Compound & Space group & Case & Method & Remark & Result & experiment \\
\hline
Rb$_{3}$CuI$_{2}$ & Immm & - & LDA+U & - & lowest optical phonon at the zone centre (negative if imaginary) 33.28 cm⁻¹ & - \\
NaLi$_{2}$MoF$_{6}$ & R$\bar{3}$ & -3% strain applied along the [0001] axis & r2SCAN & - & lowest optical phonon at the zone centre (negative if imaginary) 118.5 cm⁻¹ & - \\
Ge3Si2C & P3m1 & +1% biaxial strain in the (10-10) plane, other dimensions held & SevenNet-0 (machine-learned potential) & - & lowest optical phonon at the zone centre (negative if imaginary) 69.82 cm⁻¹ & - \\
Ra$_{2}$AsI & R$\bar{3}$m & -1% strain applied along the [11$\bar{2}$0] axis & PBEsol & - & lowest optical phonon at the zone centre (negative if imaginary) 50.08 cm⁻¹ & - \\
BaPdH$_{6}$ & R$\bar{3}$m & - & HSE06 & - & lowest optical phonon at the zone centre (negative if imaginary) 76.52 cm⁻¹ & - \\
α′-Ag$_{3}$In & Pm$\bar{3}$m & +0.5% strain applied along the [111] axis & HSE06 & doubtful: the k-mesh, or the interpolation on it, may be too coarse & lowest optical phonon at the zone centre (negative if imaginary) 90.12 cm⁻¹ & - \\
ScCoZn & Imma & - & HSE06 & - & lowest optical phonon at the zone centre (negative if imaginary) -54.90 cm⁻¹ & - \\
HfZr2O & Cmmm & - & MACE-MPA-0 (machine-learned potential) & - & lowest optical phonon at the zone centre (negative if imaginary) 95.59 cm⁻¹ & - \\
Li$_{2}$GaScO$_{4}$ & I$\bar{4}$ & - & MACE-MPA-0 (machine-learned potential) & - & lowest optical phonon at the zone centre (negative if imaginary) 201.4 cm⁻¹ & - \\
Pd5Ge & R32 & on the lattice of Pd5Sn & r2SCAN & - & lowest optical phonon at the zone centre (negative if imaginary) -26.84 cm⁻¹ & - \\
La$_{4}$RuAu & Cmmm & - & PBEsol & - & lowest optical phonon at the zone centre (negative if imaginary) -30.05 cm⁻¹ & - \\
pyrite-type magnesium fluoride & - & - & PBEsol & - & lowest optical phonon at the zone centre (negative if imaginary) 118.1 cm⁻¹; mean lattice thermal conductivity at 300 K 8.859 W/(m K); mean lattice thermal conductivity at 300 K with a single isotope of each element 8.934 W/(m K) & MgF2 (P42/mnm): thermal conductivity = 15 W/(m K) (293 K) \\